Calculated properties

## Ag2MgPdF6 (space group C2/m)
DFT-r2SCAN results
Bader volume averaged over Ag sites: 18.1 Å3
Bader volume averaged over Mg sites: 4.4 Å3
Bader volume averaged over Pd sites: 15.3 Å3
Bader volume averaged over F sites: 12.6 Å3

## Fe2Sb3Te (space group Pm)
DFT-r2SCAN results
Bader volume averaged over Fe sites: 13.0 Å3
Bader volume averaged over Sb sites: 24.7 Å3
Bader volume averaged over Te sites: 26.3 Å3

## Tl2NdSmSe4 (space group P2/m)
r2SCAN+rVV10 results
Bader volume averaged over Tl sites: 31.0 Å3
Bader volume averaged over Nd sites: 20.0 Å3
Bader volume averaged over Sm sites: 18.8 Å3
Bader volume averaged over Se sites: 34.7 Å3

## dhcp Gd
DFT-r2SCAN results
Bader volume averaged over Gd sites: 34.4 Å3

## Mg6In5Sn (space group Immm)
DFT-r2SCAN results
Bader volume averaged over Mg sites: 8.2 Å3
Bader volume averaged over In sites: 36.8 Å3
Bader volume averaged over Sn sites: 40.4 Å3

## Ta2RhPt (space group I4/mmm)
DFT-r2SCAN results
Bader volume averaged over Ta sites: 13.6 Å3
Bader volume averaged over Rh sites: 16.8 Å3
Bader volume averaged over Pt sites: 19.4 Å3

## Hf6FeSn2 (space group P-62m)
DFT-r2SCAN results
Bader volume averaged over Hf sites: 18.0 Å3
Bader volume averaged over Fe sites: 20.9 Å3
Bader volume averaged over Sn sites: 28.6 Å3

## SrPtZn4 (space group P-6m2)
DFT-r2SCAN results
Bader volume averaged over Sr sites: 18.4 Å3
Bader volume averaged over Pt sites: 24.3 Å3
Bader volume averaged over Zn sites: 16.8 Å3

## C4H10CaN2O10 (space group C2/c)
r2SCAN+rVV10 results
Bader volume averaged over Ca sites: 11.7 Å3
Bader volume averaged over C sites: 6.8 Å3
Bader volume averaged over O sites: 15.2 Å3
Bader volume averaged over N sites: 5.5 Å3
Bader volume averaged over H sites: 4.2 Å3

## YSc2Te4 (space group C2/m)
r2SCAN+rVV10 results
Bader volume averaged over Y sites: 16.6 Å3
Bader volume averaged over Sc sites: 12.1 Å3
Bader volume averaged over Te sites: 43.0 Å3

## Zr6RhTe2 (space group P-62m)
DFT-r2SCAN results
Bader volume averaged over Zr sites: 18.1 Å3
Bader volume averaged over Rh sites: 26.3 Å3
Bader volume averaged over Te sites: 30.4 Å3

## Ba2OTe (space group Cmcm)
r2SCAN+rVV10 results
Bader volume averaged over Ba sites: 29.0 Å3
Bader volume averaged over O sites: 20.1 Å3
Bader volume averaged over Te sites: 54.5 Å3

## FeZnAl2 (space group P4/mmm)
DFT-r2SCAN results
Bader volume averaged over Fe sites: 19.6 Å3
Bader volume averaged over Zn sites: 17.2 Å3
Bader volume averaged over Al sites: 8.0 Å3

## Hf4NiGe4 (space group C2/m)
DFT-r2SCAN results
Bader volume averaged over Hf sites: 15.1 Å3
Bader volume averaged over Ni sites: 14.4 Å3
Bader volume averaged over Ge sites: 19.9 Å3

## La2Pd3Al9 (space group Cmcm)
DFT-r2SCAN results
Bader volume averaged over La sites: 22.0 Å3
Bader volume averaged over Pd sites: 29.4 Å3
Bader volume averaged over Al sites: 13.2 Å3

## La3InSn4 (space group Fmm2)
DFT-r2SCAN results
Bader volume averaged over La sites: 24.8 Å3
Bader volume averaged over In sites: 29.2 Å3
Bader volume averaged over Sn sites: 33.4 Å3

## Hf4C2PS (space group P-6m2)
DFT-r2SCAN results
Bader volume averaged over Hf sites: 12.2 Å3
Bader volume averaged over C sites: 14.6 Å3
Bader volume averaged over P sites: 21.2 Å3
Bader volume averaged over S sites: 20.8 Å3

## K3LiCe3S8 (space group R-3m)
r2SCAN+rVV10 results
Bader volume averaged over K sites: 21.7 Å3
Bader volume averaged over Li sites: 4.2 Å3
Bader volume averaged over Ce sites: 18.5 Å3
Bader volume averaged over S sites: 35.0 Å3

## Ta2CrRu5B2 (space group P4/mbm)
DFT-r2SCAN results
Bader volume averaged over Ta sites: 12.8 Å3
Bader volume averaged over Cr sites: 9.9 Å3
Bader volume averaged over Ru sites: 15.4 Å3
Bader volume averaged over B sites: 7.1 Å3

## BaReO4Cl (space group Pmn21)
DFT-r2SCAN results
Bader volume averaged over Ba sites: 24.4 Å3
Bader volume averaged over Re sites: 11.1 Å3
Bader volume averaged over O sites: 15.9 Å3
Bader volume averaged over Cl sites: 31.2 Å3

## ErPt3 (space group Pm-3m)
DFT-r2SCAN results
Bader volume averaged over Er sites: 12.4 Å3
Bader volume averaged over Pt sites: 18.3 Å3

## Ti5Fe3 (space group P4/mmm)
DFT-r2SCAN results
Bader volume averaged over Ti sites: 11.5 Å3
Bader volume averaged over Fe sites: 17.2 Å3

## Ti4Nb2Ge3N3 (space group C2/c)
DFT-r2SCAN results
Bader volume averaged over Ti sites: 9.2 Å3
Bader volume averaged over Nb sites: 13.6 Å3
Bader volume averaged over Ge sites: 20.7 Å3
Bader volume averaged over N sites: 11.0 Å3

## Y6ZnSe5 (space group C2/m)
DFT-r2SCAN results
Bader volume averaged over Y sites: 16.4 Å3
Bader volume averaged over Zn sites: 32.8 Å3
Bader volume averaged over Se sites: 32.1 Å3